Calculated properties

- gas-phase reaction W(CO)5(PH3) → W(CO)4(PH3) + CO: a collision-limit estimate on ωB97M-V//PBE0-D3(BJ) (remark: not checked against measurements) upper-bound log10 k(p→∞) at 200 °C, with k in s⁻¹ -2.1, upper-bound log10 k(p→∞) at 300 °C, with k in s⁻¹ 1.5, upper-bound log10 k(p→∞) at 400 °C, with k in s⁻¹ 4.0